[r²SCAN+rVV10] rhombohedral Ba2La2NiTe2O12 in R-3, neutral La-on-Te antisite defect (La(Te)), 38-atom supercell, elemental reference states (remark: doubtful: it includes the strain energy of another functional's geometry): energy of formation = 0.18 eV
[HSE06 hybrid DFT] triclinic CrSi4P4 in P1, Pb replacing P (Pb(P)) (site 1 of 4), 1/16 substitution: net spin magnetic moment per cell = 9.087 Bohr magnetons, maximum spin magnetic moment on a single atom = 2.586 Bohr magnetons
[rVV10] monoclinic SnSeTe in P21/m: calculated band-gap energy = 0.00 eV
[TM] MgCdTe2 in R3m: calculated widest DOS gap near the Fermi level EF = 1.495 eV, calculated energy separation between the highest filled and lowest empty states = 1.495 eV